According to DFT-r2SCAN, a (100)-oriented surface of CdCoO₃ (Pnma) has a valence band maximum below the vacuum level of 6.13 eV.